Simulation summary

Q: What does r²SCAN+rVV10 give for Sb$_2$Se$_2$S in R$\bar{3}$m?
A: The mean electron mass is 0.15 m_e.

Measurements on AgI (phase not stated) find an electron mass of 0.53 m_e (weighted average over directions).
Task: estimate the r²SCAN+D4 result for zinc blende AgI.
Answer: mean electron mass 0.22 m_e